Calculated properties

With PBEsol, we obtain for the V$_\text{Zn}$ (q = 0) defect (site 2 of 4) in rhombohedral ordered Mg$_{0.2}$Zn$_{0.8}$O (space group R3m) (30-atom supercell, elemental reference states) a formation energy of 5.5 eV.